First-principles data

According to r²SCAN, Bi substituting for Sc (6-fold site) in Sc7CBr12 (space group R3) (7.14% Bi) has a lattice constant a of 13.87 Å, a lattice constant c of 9.530 Å, a mean distance from the doped site to its 6 nearest neighbours of 3.086 Å and a change in volume per atom of 4.241 %.
At the GGA-PBEsol level, MgZn3S2Se2 (space group Pm, #6) shows an elastic Debye temperature of 290.9 K.
At the HSE level, the MgZn3Se3Te(11-20) surface (space group R3m, #160) (10.3 Å film) shows a calculated band gap of 2.62 eV.
At the GGA-PBEsol level, substitutional N on the O site (site 1 of 3) in C-type Yb2Si2O7 (7.14% N) shows a density of states within about 0.4 eV of the Fermi level of 2.836 states/eV per atom.
According to r²SCAN, Y2Co2Ga (space group Cmmm, #65) (remark: doubtful) has a bulk modulus of 79 GPa.
According to r²SCAN, Sr2PAt (space group R-3m, #166) has a calculated widest gap near the Fermi level of 2.022 eV and a calculated gap between filled and empty levels of 2.022 eV.
At the LDA+SOC level, LiFeSn2O6 (space group R3) shows a largest spin moment on one atom of 3.907 μB and a largest orbital moment on one atom, in size of 0.020 μB.
At the GGA-PBEsol level, substitutional Zn on the Co site (site 3 of 4) in Ta2Nb2RuCo7 (space group C2/m, #12) (1 in 21) (remark: doubtful) shows a net spin moment of the cell of 1.244 μB.
According to LDA, Sr2IrCuO6 (space group I4/m, #87) (remark: not the ground state) has a net magnetic moment of 0.15 μB/atom.
According to PET-MAD-S 1.6 (machine-learned potential), LiNbOsSn (space group F-43m) has a shear modulus (Hill average) of 57.37 GPa, a Young's modulus (Hill average) of 154.1 GPa, an elastic constant C11 of 216.4 GPa, an elastic constant C12 of 137.4 GPa, an elastic constant C44 of 73.68 GPa and a Poisson's ratio (Hill average) of 0.343.
According to HSE, the MgGa2Te4(101) surface (space group I-42m, #121) (10.7 Å film) has a calculated band gap of 1.95 eV.
At the r²SCAN+D3(BJ)-ATM level, the CaHgO2(11-20) surface (space group P63/mmc, #194) (3.6 Å film) shows a calculated band gap of 3.29 eV.
At the LDA level, TaRhCoZn (space group I-4m2, #119) shows a density of states within about 0.2 eV of the Fermi level of 0.370 states/eV per atom and a mean Fermi velocity of 5.112 10⁵ m/s.
According to HSE06+D3, In4Sb4Se3S (space group Cm) has a mean electron effective mass of 0.38 m_e.
According to LDA, the (11-20) surface of In2Al2AsSb3 (space group P3m1) (11.0 Å film) has an ionization energy of 4.92 eV.
At the SevenNet-l3i5 (machine-learned potential) level, the BaAsF(001) surface (space group Cmcm, #63) (6.5 Å film) shows a surface energy of 0.34 J/m2.